Crystal	Symmetry	System	Method	Remark	Result	experiment
Ti4AuAsO2	P-6m2	-	LDA	-	volume 13 Å³ per atom	-
Ti5Ta	P-62m	-	EAM (force field)	doubtful: the cell is unstable against strain in DFT	incompressibility 110 GPa	-
AgAuIn2	P4/mmm	at 10 GPa	HSE06	-	lowest optical phonon frequency at Γ (imaginary shown as negative) 71.66 cm-1	-
GaBNSb	Pmc21	-	HSE06	-	calculated Eg 0.0 eV	-
Mg3MoP4	Pmn21	-0.5% uniaxial strain along [100]	TM	-	ΔE vs. the undeformed cell 0.066 meV atom⁻¹; uniaxial stress σ (positive in tension) -0.168 GPa	-
NiTa	P4/nmm	-	LDA	-	ΔEf -0.3 eV atom⁻¹	-
iron	Fm-3m	-	GW (G₀W₀@PBEsol)	doubtful	density of states N(E) averaged over approximately EF ± 0.4 eV 1.739 states/eV per atom	-
Ba2SrMg	P4/mmm	-	HSE06	-	calculated Eg 0.0 eV	-
Mg2PbZnSe4	I-42m	-	HSE06	-	volume 28 Å³ per atom	-
Ag2ZnSnS4	Pc	+1.5% biaxial strain in the (001) plane, other dimensions held	HSE06	-	calculated Eg 1.8 eV	-
BaMgC2O6	R-3	-	r2SCAN	-	lowest optical phonon frequency at Γ (imaginary shown as negative) 55.03 cm-1; average high-frequency dielectric constant 2.692; polarization-averaged long-wavelength refractive index 1.641; optical birefringence (extraordinary minus ordinary) -0.173	BaMgC2O6 (norsethite): refractive index 1.694 (at 589 nm, in the basal plane)
ferroelectric lithium niobate	R3c	-1% biaxial strain in the (0001) plane	r2SCAN	-	lowest optical phonon frequency at Γ (imaginary shown as negative) 160.6 cm-1; lattice thermal conductivity (κxx + κyy + κzz)/3 at 300 K 5.240 W/(m K); lattice contribution to the thermal conductivity normal to the c axis at 300 K 4.806 W/(m K); lattice contribution to the c-axis thermal conductivity at 300 K 6.107 W/(m K); orientation-averaged phonon thermal conductivity at 300 K for isotopically pure material 5.251 W/(m K)	unstrained LiNbO3 (R3c): thermal conductivity 4.2 W/(m K) (300 K, may be up to 25% too high), thermal conductivity 4.5 W/(m K) (single crystal, in the basal plane, 300 K), thermal conductivity 4.4 W/(m K) (single crystal, along c, 300 K)